Al self-diffusion along the coincidence interface of Al(111) with Ti-terminated TiN(111), 13:12 supercell match, relative rotation 16.1°, with the strain (-1.7% and -1.7%) applied to TiN by DFT (r2SCAN) (remark: this method missed its lab check; an idealized interface) -> activation energy including any defect formation (along [-101]) 1.08 eV, activation energy including any defect formation (along [1-21]) 1.08 eV, activation energy in the easiest direction minus the bulk's -0.44 eV
gas-phase dissociation TiCpH2 → TiH2 + Cp by ωB97M-V//ωB97X-D3(BJ) (remark: not checked against measurements; unsure, as CCSD(T) disagrees) -> bond dissociation energy at 0 K 4.04 eV
melt-quenched amorphous InGaZnO4 (quench rate 3 K/ps), O atom (neighbours Ga at 1.82 Å (which has 4 O), Zn at 1.89 Å (3 O), In at 2.23 Å (6 O); 2.67 Å from the defect) at an O vacancy (charge 0; the missing O was bonded to 1 Ga and 2 Zn; nearest metals Zn at 1.5 Å, Ga at 1.7 Å, Zn at 1.9 Å, Zn at 3.2 Å and Zn at 3.5 Å) by LAK with a full core hole on r²SCAN geometries (remark: such values missed their lab check; a learned potential made the glass) -> shift of the onset of the O K-edge absorption (relative to the same atom without the defect) -0.25 eV, shift of the centroid of the O K-edge absorption (relative to the same atom without the defect) -0.06 eV
AlAs (aluminium arsenide), Cu interstitial by DFT (r2SCAN) -> Bader charge of the Cu atom (defect charge +1) 0.21 e, Bader charge of the Cu atom (defect charge 0) -0.33 e, Bader charge of the Cu atom (defect charge -1) -0.85 e
clean Si(001)-2x1, reaction SiHCl3(g) → SiHCl2* + Cl* (dissociative adsorption; the two halves go to the two atoms of one dimer) at whichever two nearby dimer atoms give the lowest path (bare Si and bare Si), A = 2.36 nm² per surface cell by RPBE//r²SCAN+rVV10 (remark: r2SCAN+rVV10 missed its lab check on barriers; a barrierless path may exist) -> activation barrier (from the adsorbed state) 0.24 eV, transition-state energy (relative to the separated reactants) 0.40 eV, reverse barrier 1.92 eV, overall barrier (largest rise from any state to a later one) 0.40 eV
amorphous Ga-Zn oxide (Ga:Zn = 1:1), O atom (bonded to 1 Ga and 3 Zn; 3.61 Å from the defect) at an O vacancy (charge +2; the missing O was bonded to 1 Ga and 2 Zn; nearest metals Ga at 1.8 Å, Zn at 2.1 Å, Zn at 2.2 Å, Ga at 3.2 Å and Zn at 3.5 Å) by DFT (r2SCAN) (remark: not checked against measurements; a learned potential made the glass; without the cell's charged background, about 0.2 eV higher per unit of positive charge; with the core hole its sign may differ) -> initial-state O 1s binding-energy shift (relative to its element's mean in the defect-free film) -0.12 eV, initial-state O 1s binding-energy shift (relative to the same atom without the defect) -0.14 eV
gaseous MgCl(OEt)⁻, doublet, anion of: chloro(ethoxo)magnesium by ωB97X-D3(BJ) -> Hirshfeld charge on the Mg atom 0.06 e, Hirshfeld charge on the Cl atom -0.51 e, Hirshfeld charge on the ethoxo ligand -0.56 e, Hirshfeld spin population on the Mg atom 0.91, Hirshfeld spin population on the Cl atom 0.05, Hirshfeld spin population on the ethoxo ligand 0.04
zinc- and titanium-codoped wurtzite GaN, with 4.17% and 4.17% of cation sites occupied, respectively, zero stress, single Ga44Zn2Ti2N48 SQS, homogeneous polarization switching via the nonpolar h-BN-like phase by DFT (LDA) (remark: the same calculation in r2SCAN+rVV10 missed its lab check; real films switch at far lower fields) -> intrinsic coercive field from the path's steepest slope (forward) 37.6 MV/cm, intrinsic coercive field from the path's steepest slope (backward) 36.8 MV/cm